| compound | space group | method | result |
|---|---|---|---|
| monoclinic Na₃ScCr₂Te₆ | C2/m | HSE06 | computed smallest direct gap 1.05 eV; computed band-gap energy (incl. SOC) 0.61 eV |
| tetragonal La₂Mn₂GeSi | P4mm | r2SCAN | largest spin magnetic moment in an atom-centered sphere 3.81 μB; altermagnetic stabilisation energy, min E_other − min EAM -5.5 meV per magnetic atom |
| Ag6ScF12 | R-3 | r2SCAN | B/G 4.43; longitudinal sound velocity 3.94 km s⁻¹; transverse speed of sound 1.64 km s⁻¹; mean sound speed 1.86 km s⁻¹; Debye temperature θD 225 K; minimum phonon thermal conductivity 0.67 W m⁻¹ K⁻¹ |
| orthorhombic Al₂TeO₆ | Pnnm | r2SCAN | me*[010] 0.45 m0; electron effective mass along c 0.50 m0; electron effective mass along the a axis 0.68 m0 |
| half-Heusler HfCoBi | - | HSE06 | computed smallest direct gap 1.94 eV; computed band-gap energy (incl. SOC) 1.19 eV; computed lowest direct bandgap including spin-orbit interaction 1.94 eV |
| tetragonal YMg₂Ga₉ | P4/mmm | r2SCAN | principal component of the electric field gradient at the yttrium site 1.15 ×10²¹ V/m²; (Vxx − Vyy)/Vzz at the Y site 0.00; principal component of the electric field gradient at the magnesium site 0.08 ×10²¹ V/m²; (Vxx − Vyy)/Vzz at the Mg site 0.00; Mg quadrupolar coupling constant CQ (absolute value) 0.397 MHz; highest Mg NQR frequency 0.119 MHz |
| trigonal Fe₂Co | P3̄m1 | r2SCAN | 3d orbital population per Fe atom (occupied states) 6.7; mean energy of the filled iron 3d states measured from the Fermi level -2.72 eV; 3d orbital population per Co atom (occupied states) 7.8; mean energy of the filled cobalt 3d states measured from the Fermi level -2.64 eV |
| monoclinic FeRhAs | P2₁/m | r2SCAN | 3d orbital population per Fe atom (occupied states) 6.7; mean energy of the filled iron 3d states measured from the Fermi level -2.91 eV; 4d orbital population per Rh atom (occupied states) 8.3; mean energy of the filled rhodium 4d states measured from the Fermi level -2.78 eV; 4s orbital population per As atom (occupied states) 1.6; mean energy of the filled arsenic 4s states measured from the Fermi level -12.82 eV |
| tetragonal Hf₂NiPdCu₂In₂ | P4̄m2 | r2SCAN | K0 148 GPa |
| AcAg3F8 | Cm | r2SCAN | energy above the hull (EAH) 88 meV per atom; cohesive energy (E_coh) 3.89 eV/atom; density ρ 5.77 g cm⁻³; formation energy with SOC -2.297 eV/atom |
| orthorhombic ZrCu₂Ga₃ | Cmmm | r2SCAN | atomic volume 15.2 Å³ per atom |
| orthorhombic YSc₃Pt₂ | Pmc2₁ | r2SCAN | atomic volume 21.4 Å³ per atom |
| CaLa2Fe3O9 | Pnma | HSE06 | maximum absolute local magnetic moment on Fe (atomic-sphere integration) 3.96 μB |
| tetragonal FeCo₂RhN | P4/mmm | r2SCAN | resistivity–mean free path product along the worst axis 13.5 ×10⁻¹⁶ Ω m²; spin polarization of the current -10 % |
| Ca2Ir4Ge3Si | P-4m2 | r2SCAN | reflectivity for light of wavelength 450 nm 49 %; reflectivity for light of wavelength 550 nm 52 %; reflectivity for light of wavelength 633 nm 56 %; reflectivity for light of wavelength 650 nm 57 % |
| Ba3Sr2Sb3 | P63/mcm | r2SCAN+rVV10 | Sr quadrupolar coupling constant CQ (absolute value) 7.88 MHz; highest Sr NQR frequency 1.31 MHz; principal component of the electric field gradient at the antimony site -9.61 ×10²¹ V/m²; (Vxx − Vyy)/Vzz at the Sb site 0.12; Sb quadrupolar coupling constant CQ (absolute value) 126 MHz; highest Sb NQR frequency 37.8 MHz |